Computed values

| Compound | Symmetry | System | Functional | Remark | Result |
|---|---|---|---|---|---|
| La$_3$SnO$_3$ | P$\bar{1}$ | substitutional Se impurity at the O site ($\mathrm{Se_{O}}$) (site 3 of 3), 1 in 12 | BEEF-vdW | doubtful | density of states within about 0.4 eV of the Fermi energy 0.241 states/eV per atom |
| ZrMn$_6$Sn$_6$ | P6/mmm | substitutional In impurity at the Sn site ($\mathrm{In_{Sn}}$) (site 2 of 3), 1 in 18 | r2SCAN | - | density of states within about 0.4 eV of the Fermi energy 0.649 states/eV per atom; spin polarization near E$_F$ -39.69 %; net magnetic moment of the simulation cell (spin only) 62.79 Bohr magnetons; maximum site-projected spin moment 3.770 Bohr magnetons |
| Mg$_2$PdBi | P4/mmm | neutral antisite Pd on the Bi sublattice ($\mathrm{Pd_{Bi}}$), 32-atom cell | MS1 | - | density of states within about 0.4 eV of the Fermi energy 0.342 states/eV per atom |
| LiTi3O6 | R3 | neutral Ti-on-Li antisite, 40-atom cell | r2SCAN | - | density of states within about 0.4 eV of the Fermi energy 0.413 states/eV per atom; spin polarization near E$_F$ 8.29 %; net magnetic moment of the simulation cell (spin only) 1.125 Bohr magnetons; maximum site-projected spin moment 0.375 Bohr magnetons |
| ZrMoSi | Pnma | - | WC | - | density of states within about 0.4 eV of the Fermi energy 0.490 states/eV per atom |
| Hf$_2$Ni$_9$Al | P4/mmm | neutral vacant Ni site ($\mathrm{Va_{Ni}}$) (site 4 of 4), 48-atom cell | r2SCAN-L | - | density of states within about 0.4 eV of the Fermi energy 0.699 states/eV per atom |
| WZrSe$_3$Te | P$\bar{3}$m1 | substitutional In impurity at the Zr site ($\mathrm{In_{Zr}}$), 25% In | LDA | - | density of states within about 0.4 eV of the Fermi energy 0.309 states/eV per atom |
| ZrSn$_3$S$_6$Te$_2$ | Cm | substitutional Cl impurity at the S site ($\mathrm{Cl_{S}}$) (site 2 of 4), 1 in 12 | r2SCAN+SOC | - | density of states within about 0.4 eV of the Fermi energy 0.224 states/eV per atom |
| YTa$_2$Ge$_2$ | I4/mmm | - | r2SCAN | - | density of states within about 0.4 eV of the Fermi energy 0.293 states/eV per atom |
| Sc$_2$SbBi | R$\bar{3}$m | neutral antisite Bi on the Sb sublattice ($\mathrm{Bi_{Sb}}$), 28-atom cell | BEEF-vdW | - | density of states within about 0.4 eV of the Fermi energy 0.223 states/eV per atom |
| MgZr$_5$ScSn | Amm2 | - | r2SCAN | - | density of states within about 0.4 eV of the Fermi energy 0.968 states/eV per atom; VRH shear modulus G 43.42 GPa; Hill-averaged Young's modulus 111.8 GPa; mixing energy relative to MgZr$_6$Sn and MgSc$_6$Sn in the P$\bar{6}$m2 structure 14.28 meV per atom; ν (Hill average) 0.288; polycrystalline longitudinal elastic wave velocity v$_l$ 4.952 km s⁻¹ |
| Fe$_3$Pt$_4$PdNi$_4$ | Pm | - | WC | - | density of states within about 0.4 eV of the Fermi energy 0.919 states/eV per atom; spin polarization near E$_F$ -53.29 %; maximum site-projected spin moment 3.166 Bohr magnetons |